DFT results

We ran r²SCAN on the (100) face of Ni6Er3Si2 in Im-3m (spin-unpolarized) and found that its specific surface energy is 1.84 J/m^2. When the (0001) face of erniggliite (SnTl2As2S6) is calculated with r2SCAN+rVV10, the specific surface energy is 0.20 J/m^2. We ran r²SCAN on the (100) face of C15 Ni2Ca and found that its specific surface energy is 1.26 J/m^2. We ran r²SCAN on the (21-31) face of FeTaB in P-62m and found that its specific surface energy is 3.51 J/m^2.